Task: estimate the HSE06 result for Ba4Zr3TiO12 in P4/mmm, No. 123.
Answer: calculated density 6.20 g/cm³ and ΔE vs. competing phases 13 meV atom⁻¹

Task: estimate the r2SCAN result for the (10-17) surface of LiNbO3-type ZnGeO3 in R3c.
Answer: E_surf 1.33 J/m2

Task: estimate the r2SCAN result for the (101) surface of NdNiGa in Pnma.
Answer: r²SCAN adsorption energy of O -1.78 eV, r²SCAN adsorption energy of C 2.10 eV and difference in adsorption energies (C minus O) at the r²SCAN level 3.89 eV

Task: estimate the r2SCAN result for a (110)-oriented TaNb surface in Cmmm, No. 65.
Answer: E_surf 2.72 J/m2

Q: What does r²SCAN+rVV10 give for Ag2HgGeTe3Se in Cm, No. 8?
A: The atomic volume is 29.9 A^3/atom.

Task: estimate the r2SCAN result for IrCuB in Fdd2.
Answer: formation enthalpy -0.21 eV per atom

Q: What does r2SCAN give for CeNiZn in P-62m?
A: The G is 31 GPa and the Young's modulus (Y) is 83 GPa.

Task: estimate the r2SCAN result for Cs2SmF5 in Pnma, No. 62.
Answer: calculated density 5.09 g/cm³ and ΔE vs. competing phases -18 meV atom⁻¹